Calculated properties

optB88-vdW//rev-vdW-DF2 gives CHCCHCH(C)O adsorbed on Mo(111) (remark: the same calculation in rev-vdW-DF2 missed its lab check; some starts fell apart, so it may be short-lived) an energy of formation from CH₄(g), H₂O(g) and H₂(g) of 4.17 eV. r2SCAN+rVV10//rev-vdW-DF2 predicts that atomic Ru adsorbed on Ru(0001) precovered with 9.8 NH per nm² (supercell area of 1.02 nm²) (remark: the same calculation in rev-vdW-DF2 missed its lab check on clean surfaces) has a formation energy relative to Ru(s) of 2.49 eV and a change in adsorption energy relative to the clean surface (positive = weaker binding) of 1.12 eV. HSE06 hybrid DFT predicts that fluorine incorporated in place of oxygen in the amorphous InGaZnO₄ network (on O site, pre-defect bond distances to Zn/In/In = 1.96/2.03/2.08 Å, E_C − E_F = 0, w.r.t. ½F₂ and ½O₂) (remark: a learned potential made the glass; not checked against measurements; one site in one model; the ion has left its site, so it's more like an interstitial near a neutral vacancy; includes a lasting rearrangement of the glass) has an energy required to form the defect in charge state -1 of -0.67 eV. RPBE//rev-vdW-DF2 gives CHCCHC_ads on rhodium (111) (remark: the same calculation in rev-vdW-DF2 missed its lab check) a formation energy referenced to gas-phase CH₄ and H₂ of 5.84 eV. rev-vdW-DF2 gives CHCHCHCHC adsorbed on the Al-terminated θ-CuAl₂(001) surface (remark: this method missed its lab check) a formation energy referenced to gas-phase CH₄ and H₂ of 5.71 eV. rev-vdW-DF2 predicts that the CHOH adsorbate on the Co/Si-terminated CoSi(100) facet (remark: this method missed its lab check) has an energy of formation from CH₄(g), H₂O(g) and H₂(g) of 1.41 eV. RPBE//rev-vdW-DF2 predicts that Ti(cyclo[CCHCHCHCH])(CH3)2Cp adsorbed on Al-terminated Al3Ti(110) (remark: the same calculation in rev-vdW-DF2 missed its lab check) has a ΔE_f (vs. Ti(s), CH₄(g), H₂(g)) of 14.07 eV.